DFT results

crystal; symmetry; theory; result
Co₄NiPd₂Pt₃; P4/mmm, no. 123; EAM (force field); "shear modulus (Hill average) 64.05 GPa; Young's modulus (Hill average) 174.5 GPa; elastic constant C11 314.4 GPa; elastic constant C12 140.5 GPa; elastic constant C13 188.3 GPa; elastic constant C33 240.5 GPa"
La₂OS₂; Cmc2₁, no. 36; PBEsol; "shear modulus (Hill average) 36.23 GPa; Young's modulus (Hill average) 94.56 GPa; Poisson's ratio (Hill average) 0.305; longitudinal speed of sound in a polycrystal 4.914 km/s; transverse speed of sound in a polycrystal 2.604 km/s"
O₁₂Ta₄TiV; Cm, no. 8; MACE-MPA-0 (machine-learned potential); "shear modulus (Hill average) 69.28 GPa; Young's modulus (Hill average) 184.8 GPa; highest zone-centre vibration of the computed cell 685.6 cm⁻¹; energy of mixing from Ta2TiO6 and Ta2VO6 in the Cm structure -4.023 meV/atom; Poisson's ratio (Hill average) 0.334; longitudinal speed of sound in a polycrystal 5.932 km/s"
FePt4Ni3; I4/mmm; EAM (force field); "shear modulus (Hill average) 54.86 GPa; Young's modulus (Hill average) 151.6 GPa; elastic constant C11 274.1 GPa; elastic constant C12 183.5 GPa; elastic constant C13 196.4 GPa; elastic constant C33 225.4 GPa"
CdPb₂Se₃; Immm, no. 71; PBEsol; "shear modulus (Hill average) 25.19 GPa; Young's modulus (Hill average) 65.95 GPa; Poisson's ratio (Hill average) 0.309; longitudinal speed of sound in a polycrystal 3.373 km/s; transverse speed of sound in a polycrystal 1.773 km/s; elastic Debye temperature 198.3 K"
CaGe₂LaPd₄; P6̄m2, no. 187; PET-OMat-S (machine-learned potential); "shear modulus (Hill average) 26.71 GPa; Young's modulus (Hill average) 71.19 GPa; elastic constant C11 131.5 GPa; elastic constant C12 73.45 GPa; elastic constant C13 44.62 GPa; elastic constant C33 81.83 GPa"
Al₄IrNi₂Rh; R3̄m, no. 166; MACE-MPA-0 (machine-learned potential); "shear modulus (Hill average) 59.25 GPa; Young's modulus (Hill average) 161.0 GPa; elastic constant C11 304.9 GPa; elastic constant C12 146.1 GPa; elastic constant C13 118.2 GPa; elastic constant C33 333.3 GPa"
BaSr2Au3Zn6Ga3; Fmm2; MACE-MPA-0 (machine-learned potential); "shear modulus (Hill average) 18.31 GPa; Young's modulus (Hill average) 49.03 GPa; highest zone-centre vibration of the computed cell 157.0 cm⁻¹; Poisson's ratio (Hill average) 0.339; longitudinal speed of sound in a polycrystal 3.159 km/s; transverse speed of sound in a polycrystal 1.559 km/s"